Calculated properties

According to r2SCAN+U, rhombohedral BiCuO3 (R3c) has a bulk modulus of 125 GPa.
At the rev-vdW-DF2 level, CuNb2Br2F12 (P-1) shows a calculated band gap of 0.0 eV.
According to r2SCAN, tetragonal CuBS2 (P-42m) has a volume of 18 Å³ per atom.
At the r2SCAN level, monoclinic In2SiO3 (C2/m) shows an energy of formation of -1.9 eV per atom.